F₅GdK₂ (No. 62) by r²SCAN => F 2p orbital occupancy per atom 5.7, VBM-referenced center of mass of the occupied F 2p partial DOS -1.30 eV
ClO₃SmTi (No. 12) by r²SCAN => C44 32.6 GPa, C55 47.9 GPa, C66 35.5 GPa, C15 -20.7 GPa, C25 -0.5 GPa, C35 -4.3 GPa
SrCa5Te6 (C2/m) by r2SCAN+rVV10 => energy separation between the two highest valence bands 0.00 eV
Li₃PaSe₄ (No. 13) by r²SCAN => bulk/shear modulus ratio 1.89, v_l 3.34 km s⁻¹, S-wave velocity V_S 1.86 km s⁻¹, average elastic wave velocity v_m 2.07 km s⁻¹, Debye temp. 219 K, minimum lattice thermal conductivity 0.50 W/m-K
hexagonal Ba₃Ir₂O₉Y by r²SCAN => abs(m_spin) on Ir (SOC) 0.13 Bohr magnetons, total spin magnetic moment with spin-orbit coupling 0.71 μB per formula unit
C₂₄H₃₂CoN₁₀O₁₀ (No. 2) by r2SCAN+rVV10 => distance to the convex hull 156 meV/atom, E_coh 4.81 eV per atom, mass per unit volume 1.64 g/cm³
InRu₂Y₂ (No. 71) by r²SCAN => Y 4d orbital occupancy per atom 1.9, centroid of the occupied Y 4d PDOS (E_F = 0) -2.01 eV, Ru 4d orbital occupancy per atom 7.5, centroid of the occupied Ru 4d PDOS (E_F = 0) -1.97 eV, In 5s orbital occupancy per atom 1.1, centroid of the occupied In 5s PDOS (E_F = 0) -6.17 eV
Ni₄Sc₅Si₆ (No. 71) by r²SCAN (remark: metallic, and in good metals electrons carry most of the heat) => bulk/shear modulus ratio 1.57, v_l 7.35 km s⁻¹, S-wave velocity V_S 4.32 km s⁻¹, average elastic wave velocity v_m 4.79 km s⁻¹, Debye temp. 575 K, minimum lattice thermal conductivity 1.4 W/m-K
Bi₄La₅Sn (No. 87) by r2SCAN+rVV10 => resistivity × MFP, worst axis 46.0 ×10⁻¹⁶ Ω m²
D023 MgAg3 (I4/mmm) by r²SCAN => Im ε_inter at ħω = 3 eV 6.9, Im ε_inter at ħω = 5 eV 3.4
ordered Ba₀.₀₆₂₅Sr₀.₀₆₂₅Ca₀.₈₇₅ (No. 38) by r²SCAN => resistivity × MFP, worst axis 40.3 ×10⁻¹⁶ Ω m², spin polarisation of the current 19 %
ordered LaRh₂Sb₀.₅As₁.₅ (No. 115) by r²SCAN => volume dependence of the magnetic moment, ∂ln m/∂ln V 3.23, K 134 GPa
Y3NiIn3Ge2 (P-62m) by r²SCAN => plasma energy 2.86 eV, root mean square (RMS) electron velocity on the Fermi surface 3.75 ×10⁵ m/s, product of resistivity and mean free path 25.3 ×10⁻¹⁶ Ω m²
Ga₃Mg₄Pd (No. 25) by r²SCAN => real part of the dielectric constant at a wavelength of 633 nm -17, ε_2 at 633 nm 32
TiNbGa6 (P4/mmm) by r²SCAN => reflectivity at 450 nm 58 %, reflectivity at 550 nm 53 %, reflectivity at 633 nm 50 %, reflectivity at 650 nm 50 %
Fe₈Nb₃Pt (No. 156) by r²SCAN (remark: metallic, and in good metals electrons carry most of the heat) => bulk/shear modulus ratio 2.05, v_l 5.42 km s⁻¹, S-wave velocity V_S 2.95 km s⁻¹, average elastic wave velocity v_m 3.29 km s⁻¹, Debye temp. 412 K, minimum lattice thermal conductivity 1.1 W/m-K
SrCa3Zn (P21/m) by r²SCAN => Ca–Zn nearest-neighbor distance 3.06 Å, Sr–Zn nearest-neighbor distance 3.36 Å
BSc₆Te₅ (No. 12) by r²SCAN => Te 5p orbital occupancy per atom 4.7, centroid of the occupied Te 5p PDOS (E_F = 0) -3.85 eV
La₁₀Sb₃Te₃ (No. 189) by r2SCAN+rVV10 => electric field gradient V_zz at Sb 4.76 ×10²¹ V/m², η_Q(Sb) 0.75, Sb NQCC (absolute value) 62.6 MHz, highest zero-field quadrupole resonance frequency of the Sb nuclei 17.2 MHz, electric field gradient V_zz at Te 2.09 ×10²¹ V/m², η_Q(Te) 0.63
Cl₆Na₃Pm (No. 146) by r2SCAN+rVV10 => conduction-band effective mass 4.50 m_0
GeO₆SeSr (No. 163) by r²SCAN => Se–O nearest-neighbor distance 1.81 Å, Ge–O nearest-neighbor distance 1.89 Å, Sr–O nearest-neighbor distance 2.52 Å
Ba2Au3Al4Sn (P-4m2) by r²SCAN => Ba 5p orbital occupancy per atom 6.0, centroid of the occupied Ba 5p PDOS (E_F = 0) -13.39 eV, Au 5d orbital occupancy per atom 9.6, centroid of the occupied Au 5d PDOS (E_F = 0) -5.10 eV, Al 3p orbital occupancy per atom 2.4, centroid of the occupied Al 3p PDOS (E_F = 0) -2.86 eV
LaPd4Bi4 (I4/m) by r2SCAN+rVV10 => formation energy from the elements -0.47 eV per atom
IrPtSr₂Zn₆ (No. 225) by r²SCAN => CIELAB lightness L* 65, CIELAB a* 0.00, CIE b* -6, colour coordinate C* (CIELAB) 6